Calculated properties

Formula & System & Method & Remark & Result \\
\hline
WSi$_2$ (C11b) (211) twin boundary with Cu on Si sites & A = 0.85 nm² per solute & r²SCAN & not checked against measurements & free-surface segregation energy from a substitutional site in bulk WSi2 (negative if bound) (solute at its most stable site on either fracture surface) 0.16 eV \\
S on the Si site at the coincidence interface between tetragonal WSi$_2$(110) and Ti-terminated TiN(111) & Γ = 1/0.71 atoms/nm², 4:9 interface supercell, twisted by 0.2°, TiN lattice strained 1.2% and 0.4% & r²SCAN & not checked against measurements; an idealized interface, with no sites tried inside the TiN; the conductor would break within itself first & free-surface segregation energy from a substitutional site in bulk WSi2 (negative if bound) (solute on the TiN fracture surface) -4.64 eV \\